- lanthanum gold aluminum germanide LaAuAl4Ge2 (space group R-3m, no. 166): r²SCAN main component Vzz of the EFG tensor at Au 5.86 ×10²¹ V/m², EFG asymmetry parameter η at the Au site 0.00